First-principles data

crystal & system & method & remark & result \\
\hline
single N-for-Al substitution 2.1 Å under the mixed Al–Ni termination of NiAl(110) & N relaxes off the site & RPBE on rescaled rev-vdW-DF2 geometries & the same calculation in rev-vdW-DF2 missed its lab check on pure metals; metastable, as the impurity lies lower away from the site & substitutional impurity formation energy (μ_N set by gaseous NH3 minus 3/2 H2, μ_Al by bulk solid Al) 4.10 eV; segregation energy relative to the equivalent site 4.2 Å below the surface (negative if this site is favored) -0.48 eV \\
one Ti atom on free-standing monolayer 1H-WSe2 with a vacancy of one W and all its six Se neighbours & - & rev-vdW-DF2 on r2SCAN+rVV10 geometries & the same calculation in r2SCAN+rVV10 missed its lab check; includes a lasting relaxation of the sheet; the empty opening is metastable & E_ads at the most favorable site, referenced to the isolated atom, positive for binding 7.14 eV; energy of the most strongly bound site measured from the adatom state on the pristine sheet -5.39 eV \\
InGaZnO4 in a low-density amorphous state at 5.24 g/cm³ & O atom (bonded to 2 In and 1 Ga; 2.75 Å from the defect) at interstitial H (charge -1; as H on metal; nearest metals Zn at 1.6 Å, In at 2.0 Å, Ga at 2.9 Å, Ga at 3.1 Å and In at 3.3 Å) & r2SCAN & such values missed their lab check; a learned potential made the glass; usually not the lowest form at this charge & ¹⁷O C_Q 4.78 MHz; EFG tensor asymmetry 0.18 \\
wurtzite-phase AlN (0001) layer between two grounded Ti (0001) contacts & 8 cation planes thick, hcp Ti strained to fit the film, single domain, planes counted from the interface that the polarization points away from & r2SCAN+rVV10 & not checked against measurements; the electrode is strained by up to 5.9%; an interface reacted & layer-resolved density of states at E_F for cation layer 1 0.051 per eV per cation; layer-resolved density of states at E_F for cation layer 2 0.0029 per eV per cation; layer-resolved density of states at E_F for cation layer 3 0.00017 per eV per cation; layer-resolved density of states at E_F for cation layer 4 5.7e-05 per eV per cation; layer-resolved density of states at E_F for cation layer 5 0.00025 per eV per cation; layer-resolved density of states at E_F for cation layer 6 0.0040 per eV per cation \\